{"compound": "TlAlPAs", "space_group": "No. 115", "method": "PBEsol", "mean atomic volume [Å³/atom]": 24.8}
{"compound": "CdY₄Se₇", "space_group": "No. 8", "method": "PBEsol", "remark": "doubtful", "total (electronic + ionic) dielectric constant": 20.9}